{"compound": "oxidative addition reaction RuCl2(CO)2 + N2H4 → Ru(NH2)2Cl2(CO)2 in the gas phase", "method": "r2SCAN-D4//ωB97X-D3(BJ)", "remark": "the same calculation in ωB97M-V missed its lab check on transition metals' reaction enthalpies", "Δ_rH(298 K) [kJ mol⁻¹]": -109.1}
{"compound": "single Au adatom at a square-microfacet (A-type) step on the Rh(111) surface", "method": "transition-state theory on RPBE with PBEsol's prefactor", "remark": "the same calculation in r2SCAN+rVV10 missed its lab check on barriers; only a scale, as the barrier is under 3 kT", "per-path rate constant for interlayer hopping down the step at 400 °C [s⁻¹]": 6.6e+10}